Simulation summary

At the r2SCAN+rVV10 on rev-vdW-DF2 geometries level, an ordered monolayer of the phosphonic acid C11H25O3P (R-PO(OH)2 → RPO3H* + ½ H2, R = undecyl) on clean Mo(110) single-crystal surface (packing density 4.09 molecules/nm², 2 per supercell) (remark: this kind of calculation missed its lab check; such changes were mostly too negative) shows a change in work function on coating of -2.45 eV. According to r2SCAN+rVV10 on rev-vdW-DF2 geometries, an ordered monolayer of the carboxylic acid C5H10O2 (R-COOH → RCOO* + ½ H2, R = butyl) on clean Ag(111) single-crystal surface (packing density 3.97 molecules/nm², 2 per supercell) (remark: this kind of calculation missed its lab check; such changes were mostly too negative) has a change in work function on coating of -0.18 eV. At the rev-vdW-DF2 level, an ordered monolayer of the phosphonic acid C18H39O3P (R-PO(OH)2 → RPO3H* + ½ H2, R = octadecyl) on clean Au(111) single-crystal surface (packing density 3.92 molecules/nm², 2 per supercell) (remark: this kind of calculation missed its lab check; such changes were mostly too negative; without the herringbone reconstruction) shows a change in work function on coating of -0.84 eV. At the optB88-vdW on rev-vdW-DF2 geometries level, an ordered monolayer of the thiol C12H26S (R-SH → RS* + H*, R = dodecyl, H* on a surface anion) on pristine AlN(10-10) (packing density 4.32 molecules/nm², 2 per supercell) (remark: this kind of calculation missed its lab check; such changes were mostly too negative) shows a change in work function on coating (the step in the vacuum level, with no band bending) of -0.41 eV. At the rev-vdW-DF2 level, an ordered monolayer of the alcohol C8H18O (R-OH → RO* + H*, R = octyl, H* on a surface anion) on pristine m-WO3(001) (packing density 3.69 molecules/nm², 2 per supercell) (remark: this kind of calculation missed its lab check; such changes were mostly too negative; protons moved, so the layer isn't quite the equation's product) shows a change in work function on coating (the step in the vacuum level, with no band bending) of -1.83 eV. At the optB88-vdW on rev-vdW-DF2 geometries level, an ordered monolayer of the thiol C4H10S (R-SH → RS* + H*, R = butyl, H* on a surface anion) on bare monoclinic HfO2(001) (3.79 molecules per nm², 1 per cell) (remark: this kind of calculation missed its lab check; such changes were mostly too negative) shows a change in work function on coating (the step in the vacuum level, with no band bending) of -1.26 eV. At the rev-vdW-DF2 level, an ordered monolayer of the thiol C8H18S (R-SH → RS* + ½ H2, R = octyl) on clean Cu(100) single-crystal surface (packing density 4.51 molecules/nm², 2 per supercell) (remark: this kind of calculation missed its lab check; without the metal adatoms that real thiolates bind; such changes were mostly too negative) shows a change in work function on coating of -1.92 eV. At the optB88-vdW on rev-vdW-DF2 geometries level, an ordered monolayer of the aminosilane C14H16F17NSi (O-H* + R-SiMe2(NMe2) → O-SiMe2R* + HNMe2, R = 1H,1H,2H,2H-perfluorodecyl) on surface-hydroxylated alpha-Al2O3(0001) with bridged OH groups at an areal density of 15.3 nm⁻² (packing density 2.56 molecules/nm², 2 per supercell) (remark: this kind of calculation missed its lab check; such changes were mostly too negative) shows a change in work function on coating (the step in the vacuum level, with no band bending) of 1.19 eV. At the rev-vdW-DF2 level, an ordered monolayer of the silanetriol C6H7F9O3Si (O-H* + R-Si(OH)3 → O-Si(OH)2R* + H2O, R = 1H,1H,2H,2H-perfluorohexyl) on (0001)-oriented alpha-quartz SiO2 substrate with 9.7 geminal surface hydroxyls per nm² (packing density 2.44 molecules/nm², 1 per supercell) (remark: this kind of calculation missed its lab check; such changes were mostly too negative; the silanes aren't cross-linked) shows a change in work function on coating (the step in the vacuum level, with no band bending) of 1.00 eV. At the rev-vdW-DF2 level, an ordered monolayer of the thiol C12H23F3S (R-SH → RS* + H*, R = 12,12,12-trifluorododecyl, H* on a surface anion) on pristine Cu2O(111) (packing density 2.15 molecules/nm², 2 per supercell) (remark: this kind of calculation missed its lab check; such changes were mostly too negative; a non-stoichiometric surface may be more stable; includes a rearrangement of the surface) shows a change in work function on coating (the step in the vacuum level, with no band bending) of -0.43 eV. At the rev-vdW-DF2 level, an ordered monolayer of the thiol C18H38S (R-SH → RS* + H*, R = octadecyl, H* on a surface anion) on bare rutile TiO2(110) (packing density 3.49 molecules/nm², 2 per supercell) (remark: this kind of calculation missed its lab check; sensitive to the slab's thickness; such changes were mostly too negative; protons moved, so the layer isn't quite the equation's product) shows a change in work function on coating (the step in the vacuum level, with no band bending) of -1.15 eV. At the BEEF-vdW on rev-vdW-DF2 geometries level, an ordered monolayer of the amine C6H7N (R-NH2 → RNH2*, R = phenyl) on clean W(110) single-crystal surface (packing density 4.04 molecules/nm², 2 per supercell) (remark: this kind of calculation missed its lab check; such changes were mostly too negative) shows a change in work function on coating of -2.05 eV.